DFT results

Calculations on a $\mathrm{B_{C}}$-$\mathrm{O_{C}}$ pair in 4H-silicon carbide (4H polytype, charge 0, spin 1/2, on the hexagonal site of C and the quasi-cubic site of C, about Cs symmetry, nucleus: C with 4 Si at 1.87 to 1.88 Å, 1.87 Å from the atom with the most spin) with DFT-HSE06 yield a smallest-magnitude principal component of the carbon-13 HFC tensor of 3.59 MHz, an A(¹³C) principal value (second largest in magnitude) of 3.73 MHz, a principal ¹³C hyperfine coupling constant of largest magnitude of 14.1 MHz and a part of the ¹³C hyperfine constant a$_{iso}$ due to core-electron spin polarization of -1.98 MHz.